substrate-free ultrathin film of anatase-type TiO₂ (parent space group I41/amd, (101) orientation, 6 cation layers), 2×1 cell, bare, 1 Ge_Ti per 39 Å² cell, dopants in the outermost cation layer | r²SCAN+rVV10 (remark: not checked against measurements) | solution energy (taking up rutile GeO2 and giving off rutile TiO2) 0.471 eV per Ge | vacuum-level offset of the doped film minus that of the undoped film (dopant-side face relative to the opposite face) 0.11 eV